Calculated properties

Rh₂Sn₆Ge (#194) | DFT (r2SCAN) | net moment: 0.00 μB/atom
Co₂In₂ZrTeO₁₀ (#14) | r²SCAN+U+rVV10 (remark: the magnetic order is undecided) | net moment: 0.00 μB/atom
Cr2Ge (P31m) | DFT (r2SCAN) | net moment: 0.00 μB/atom
HfCo3B2 (P6/mmm) | DFT (r2SCAN) | net moment: 0.00 μB/atom
K3Cu2F9 (R-3c) | DFT (r2SCAN) | net moment: 0.00 μB/atom
U₂TiC₂ (#6) | DFT (r2SCAN) | net moment: 0.05 μB/atom
NaGaH4 (P21/c) | r²SCANh | net moment: 0.00 μB/atom
Ag3ScGeO5 (C2/m) | DFT (r2SCAN) | net moment: 0.00 μB/atom
AgAsSe₃ (#61) | r²SCAN+rVV10 | net moment: 0.00 μB/atom
IrWO5 (Pmmm) | r²SCAN+rVV10 (remark: the magnetic order is undecided) | net moment: 0.04 μB/atom
LuTaRu₄Sn₂ (#141) | DFT (r2SCAN) | net moment: 0.00 μB/atom
CsFeO₂ (#9) | r²SCAN+U | net moment: 0.00 μB/atom
RaAg2Au4 (C2/c) | DFT (r2SCAN) | net moment: 0.00 μB/atom
NbMnAuSnSi (#11) | DFT (r2SCAN) | net moment: 0.00 μB/atom
YNiBO₄ (#164) | r²SCAN+U | net moment: 0.00 μB/atom
Cr₂O₃ (#155) | r²SCAN+U | net moment: 0.00 μB/atom
FeV(BO₃)₂ (#148) | r²SCAN+U | net moment: 0.30 μB/atom
Co₅SiP₂ (#129) | r²SCAN+rVV10 (remark: the magnetic order is undecided) | net moment: 0.01 μB/atom
Au₂SnMoS₆ (#2) | r²SCAN+rVV10 | net moment: 0.00 μB/atom
TbTiTaN4 (P21/c) | DFT (r2SCAN) (remark: 4f moments left out) | net moment: 0.00 μB/atom
Cr₂Mn₂Ir₃Pt (#115) | DFT (r2SCAN) | net moment: 0.21 μB/atom
Si₂BAs (#112) | DFT (r2SCAN) | net moment: 0.00 μB/atom
Cu₂Mo₂Te₅ (#148) | r²SCAN+rVV10 | net moment: 0.00 μB/atom
SrCuF₄ (#62) | DFT (r2SCAN) | net moment: 0.00 μB/atom
Fe₃Co₂Ir (#164) | r²SCAN+rVV10 | net moment: 2.33 μB/atom
trigonal Cs3Sb2Br9 (P-3m1) | r²SCANh | net moment: 0.00 μB/atom
MoTcP₂ (#25) | DFT (r2SCAN) | net moment: 0.00 μB/atom
Cr₂P (#62) | DFT (r2SCAN) | net moment: 0.00 μB/atom
CrIr₂Ag (#123) | DFT (r2SCAN) | net moment: 0.46 μB/atom
Mn₈Si (#148) | DFT (r2SCAN) | net moment: 0.00 μB/atom
Ba₃FeTiN₄ (#111) | DFT (r2SCAN) | net moment: 0.00 μB/atom
RbKMnV₂O₇ (#136) | r²SCAN+U | net moment: 0.00 μB/atom